Simulation summary

DD-PBE0 on HSE06 geometries gives Al on Zr's site in monoclinic ZrO2 (space group P21/c) (charge +1, spin 1, about C1 symmetry, nucleus: Zr with 7 O at 2.03 to 2.28 Å, 2.28 Å from the atom with the most spin) (remark: a lower, rearranged state exists) a ⁹¹Zr nuclear quadrupole coupling constant (NQCC) of -43.0 MHz and a net unpaired spin inside the atomic Voronoi polyhedron of -0.022 electrons.

r2SCAN on r2SCAN+rVV10 geometries gives a surface W atom (bonded to 10 W, and to N of the adsorbate; 0.1 Å above the adsorbate-free surface's top heavy atom; one of 2 alike) beside reacted Sn(NMe2)4 (split into C4H12N2Sn (on W) and 2 × C2H6N (on W)) on bare W(110) (coverage 0.88 per nm²) (remark: other products may be lower) an initial-state Bader charge of W (no core hole) of 0.30 e and a Bader charge of W with the core hole (hole charge included) of -0.29 e.

ωB97M-V//ωB97X-D3(BJ) gives the reaction YCl2(NCO)(g) → YCl2(g) + NCO(g) (remark: not checked against measurements) a bond strength (BDE, 0 K) of 5.33 eV.

r2SCAN meta-GGA gives an H atom (of a hydroxyl; nearest O at 1.055 and 1.41 Å; its O has Ga at 1.84 Å (which has 4 O), In at 2.13 Å (5 O)) at an O vacancy holding two H (charge +2; as one H on metal and a hydroxyl; the missing O was bonded to 3 In; nearest metals In at 2.0 Å, In at 2.1 Å, In at 2.3 Å, Zn at 3.1 Å and In at 3.2 Å) in InGaZnO4 (amorphous) (remark: such values missed their lab check, which had only other elements; a learned potential made the glass) a ²H QCC (C_Q) of 0.102 MHz and an asymmetry parameter η of the electric field gradient tensor of 0.20.

DFT (PBEsol) predicts that CdMo6Se8 (space group R-3) (r2SCAN structure) has an average Fermi velocity of 1.70 ×10⁵ m/s.

PBEsol + non-self-consistent spin-orbit coupling on rescaled r2SCAN geometries gives a free-standing (0001) slab, 0.44 nm thick, of TaSi2 (space group #180) (2 atomic layers, 300 K, current along [10-10]) (remark: not checked against measurements) a ballistic Landauer conductance per unit width at μ − E_F = -0.2 eV of 3.53 G₀/nm, a ballistic Landauer conductance per unit width at μ − E_F = -0.1 eV of 3.81 G₀/nm, a ballistic Landauer conductance per unit width at μ − E_F = +0.1 eV of 3.94 G₀/nm and a ballistic Landauer conductance per unit width at μ − E_F = +0.2 eV of 3.53 G₀/nm.

HSE06 ΔSCF on r2SCAN geometries predicts that a Ga atom (neighbours O at 1.87, 1.90, 1.91, 1.96 and 1.99 Å; nearest metal Ga at 2.88 Å) in Ga2O3 (amorphous) (defect-free, quenched sample 2) (remark: not checked against measurements; a learned potential made the glass) has a gallium 2p core-level binding energy minus its mean value in the film without defects of -0.06 eV.

ωB97M-V/SMD//B3LYP-D4 with 12 explicit outer waters predicts that the complex formation equilibrium [Ce(H2O)8]³⁺ + C2O4²⁻ ⇄ [Ce(C2O4)(H2O)6]⁺ + 2 H2O in aqueous medium (ligand, in any protonation state: oxalate) (remark: this method missed its lab check; the method's mean absolute error on like measurements is 1.8 log units) has a log₁₀ K_bind (25 °C) of 6.3 and a Δ_rG° at 25 °C of -36.1 kJ/mol.

r2SCAN meta-GGA predicts that vacancy-mediated Ta diffusion in AlNi (space group #221) (on Ni's site, paired with a vacancy of Ni) (remark: not checked against measurements) has a vacancy–solute binding energy, positive for attraction of 0.18 eV.

harmonic transition-state theory on RPBE//rev-vdW-DF2 predicts that Si(CH3)(OH)* → CH3* + SiOH* on Ru(0001) has a log10 of the forward rate constant in s⁻¹ at 200 °C of 8.1, a log10 of the forward rate constant in s⁻¹ at 300 °C of 9.0, a log10 of the forward rate constant in s⁻¹ at 400 °C of 9.6 and a log10(k_rev/s⁻¹) at 300 °C, per site at unit coverages of 6.7.

harmonic transition-state theory on rev-vdW-DF2 gives formation of cyclo[C(O)CCHCHCHCHCHCH]* and H* from cyclo[C(O)CHCHCHCHCHCHCH]* on the Cu(111) facet (remark: this method missed its lab check on barriers) a log10 of the forward rate constant in s⁻¹ at 200 °C of 0.4, a log10 of the forward rate constant in s⁻¹ at 300 °C of 2.7, a log10 of the forward rate constant in s⁻¹ at 400 °C of 4.3 and a log10(k_rev/s⁻¹) at 300 °C, per site at unit coverages of 8.5.

HSE06-D3(BJ)//r2SCAN+rVV10 gives the etch step (*CH2)(*O)2SiF + HF(g) → (*O)2SiF2 + *CH3 (HF breaking the Si-C back bond; CH2 in place of one of the site's O neighbours) on α-cristobalite SiO2(101) with 4.9 single silanols per nm² (1.63 nm² cell) (remark: r2SCAN+rVV10 missed its lab check on barriers) an activation barrier relative to the adsorbed state of 2.46 eV, an E_TS relative to the separated reactants of 1.78 eV and a reverse activation energy of 2.18 eV.

ωB97M-V//ωB97X-D3(BJ) predicts that the gas-phase dissociation MoH4⁺ (rearranged) → MoH3 + H⁺ (remark: not checked against measurements) has a dissociation energy at 0 K of 7.98 eV.

r2SCAN meta-GGA gives an In atom (with a share of the trapped electrons; neighbours O at 2.08, 2.16 and 2.18 Å; nearest metal Ga at 2.69 Å; 3.93 Å from the defect) at interstitial H (charge -1; as a hydroxyl; nearest metals In at 2.4 Å, In at 2.5 Å, In at 2.9 Å, Ga at 2.9 Å and Ga at 3.3 Å) in amorphous indium gallium zinc oxide with an atomic ratio of In:Ga:Zn = 3:1:1 (remark: a learned potential made the glass; metals trap two of the electrons, and in HSE06 such forms are almost never as stable as charge +1) a gain ΔN_s in sphere-integrated s-state occupation, referenced to the same atom in the defect-free system of 0.14.

transition-state theory on rev-vdW-DF2//r2SCAN+rVV10 predicts that the ligand transfer F* + BBr3 → Br* + BFBr2, which hands Br to a top Al atom (originally bonded to 5 F) on α-AlF3(01-12) at its fivefold site (1.92 nm² cell) (remark: r2SCAN+rVV10 missed its lab check on barriers; a lower path may exist; the products lie above the transition state) has a log10 of the pseudo-first-order rate constant in s⁻¹ per free site, from the gas at 1 Torr and 150 °C of 3.2, a log10 of the pseudo-first-order rate constant in s⁻¹ per free site, from the gas at 1 Torr and 250 °C of 2.7, a log10 of the pseudo-first-order rate constant in s⁻¹ per free site, from the gas at 1 Torr and 350 °C of 2.4, a lg(k/s⁻¹) at 150 °C, reactant already adsorbed of 7.0, a lg(k/s⁻¹) at 250 °C, reactant already adsorbed of 8.2 and a lg(k/s⁻¹) at 350 °C, reactant already adsorbed of 9.0.

ωB97M-V//ωB97X-D3(BJ) gives the reactant adduct in the vapor-phase ligand-exchange step AlF3 + SiH2Cl2 → AlHF2 + SiHCl2F (singlet) (remark: not checked against measurements) a ΔH(298 K) relative to separated reactants of -59.1 kJ/mol.